First-principles data

Crystal & Case & Method & Remark & Result \\
\hline
Si32P4O74 supercell representing PSG with Si/P = 8 & reaction Si-O + HBr → Si-Br + H-O of one molecule with one Si-O bond, post-reaction structure for one scissile bond (1.63 Å, chosen for a low TS), attacked Si center bound to 4 O, leaving-group O to 2 Si at 127° to the scissile bond & r²SCAN+rVV10 & the glass is a bond-switching model & d(Si–O) between the attacked and leaving atoms 2.71 Å; interatomic distance from the attacked Si center to the Br of the reacting molecule 2.25 Å; Br–H distance (Br from the molecule, H the transferred atom) 2.38 Å; leaving O–transferred H separation 0.97 Å \\
amorphous HfSiO4 & reaction Si-O + H2O → Si-OH + H-O of one molecule with one Si-O bond, at one 1.59 Å bond picked for a low transition state, with the attacked Si bonded to 4 O, and the leaving O to 1 Si and 1 Hf at an angle of 117° to the bond, with the molecule beside it, before it reacts & r²SCAN+rVV10 & a learned potential made the glass; other bonds change too & d(Si–O) between the attacked and leaving atoms 1.61 Å; interatomic distance from the attacked Si center to the O of the reacting molecule 3.12 Å; O–H distance (O from the molecule, H the transferred atom) 1.00 Å; leaving O–transferred H separation 2.93 Å \\